DFT results

crystal  case  functional  remark  Ea from the adsorbed state [eV]  ΔETS (relative to the separated reactants) [eV]  barrier for the reverse step, starting from the adsorbed products [eV]  effective barrier including desorption, defined as the largest rise from any state to a later state [eV]
α-cristobalite SiO2(101) at a surface fluorine density of 4.9 nm⁻²  ligand transfer F* + SiCl2(CH3)2 → Cl* + SiFCl(CH3)2, which hands Cl to a top Si atom (originally bonded to 3 O and 1 F), 1.63 nm² surface cell  rev-vdW-DF2//r2SCAN+rVV10  r2SCAN+rVV10 missed its lab check on barriers  1.83  1.50  1.69  1.83